Simulation summary

The reaction O-Ni(acac)* + N2H4 → O-Ni(NHNH2)* + Hacac (co-reactant's ligand exchange; following O-H* + Ni(acac)2 → O-Ni(acac)* + Hacac; the grafted Ni is bonded to one O and one OH of the surface) on α-cristobalite SiO2(101) with 4.9 single Si-OH groups per nm² (1.63 nm² cell) was studied in transition-state theory on RPBE//r2SCAN+rVV10 (remark: r2SCAN+rVV10 missed its lab check on barriers; a spin crossing wasn't calculated; this method's largest rise lies between other states), where its log10 k_ads→TS (k in s⁻¹) at 300 °C equals 5.3 and its log10 k_ads→TS (k in s⁻¹) at 400 °C equals 6.5.